Simulation summary

formula; system; theory; remark; result
near-interfacial V_O defect with one N atom added, a-HfO2 on a-InGaZn4O7; z = 0.2 Å into amorphous HfO2, with z = 0 at interface 1; HISS; "one site in one model; includes a wider rearrangement of the stack; the same calculation in HSE06 missed its lab check"; thermodynamic charge-state transition energy (+3/+2) measured from the valence band top of amorphous InGaZn4O7 1.51 eV
Zn-on-Al substitutional defect near the amorphous Al2O3/amorphous InGaZn4O7 heterointerface; layer: amorphous Al2O3, distance from interface 1: 5.2 Å, bonded atoms: 4 O; r2SCAN; "one site in one model; a metastable level in HSE06; the glass itself may hold the carrier; the same calculation in HSE06 missed its lab check"; thermodynamic charge-state transition energy (0/-1) measured from the valence band top of amorphous InGaZn4O7 0.15 eV